First-principles data

Q: What does r2SCAN give for orthorhombic Ca2Pt2Zn (Immm, orthorhombic) (remark: metallic, and in good metals electrons carry most of the heat)?
A: The B/G is 2.34, the longitudinal speed of sound is 4.01 km s⁻¹, the speed of sound (transverse waves) is 2.09 km s⁻¹, the Debye-averaged speed of sound is 2.34 km s⁻¹, the Debye temp. is 253 K and the glass limit of κ_lat is 0.60 W/m·K.